DFT results

r2SCAN predicts that ZrTa2O7 (C2/c) has a cell volume per atom of 12 Å3/atom.

r²SCANh gives Hf₂N₂Po (Immm) a cell volume per atom of 20 Å3/atom.